Simulation summary

Q: What does DFT-r2SCAN give for In2O5Ti (space group Cmcm)?
A: The a-axis length is 3.903 Å, the cell parameter along the b axis is 10.61 Å and the lattice parameter c is 10.31 Å.

Q: What does DFT-PBEsol give for Ga_Ge (site 1 of 3) in Ge4Ni3PdSr2 (space group C222) (1-in-12 replacement)?
A: The a-axis length is 5.941 Å, the cell parameter along the b axis is 5.950 Å, the lattice parameter c is 9.842 Å, the ⟨dNN⟩ (dopant site, 4-fold coordination) is 2.449 Å and the relative variation of the volume per atom is 0.035 %.